Computed values

r²SCAN gives RuWTa3 (Cmcm) a bulk modulus of 255 GPa.
r²SCAN gives Sn3Ba (P63/mmc) a bulk modulus of 33 GPa.
r²SCAN gives HgCu2SiTe2Se2 (C2) a bulk modulus of 59 GPa.
r²SCAN predicts that Dy4TcGa12 (Im-3m) has a bulk modulus of 90 GPa.
r²SCAN gives ReNb12Bi3O36 (P1) a bulk modulus of 91 GPa.
r2SCAN+rVV10 gives KGdC2O6 (C2/c) a bulk modulus of 60 GPa.
r²SCAN predicts that NbFeSb (F-43m) has a bulk modulus of 179 GPa.
r2SCAN+rVV10 gives SnAg2Te3 (Imm2) a bulk modulus of 44 GPa.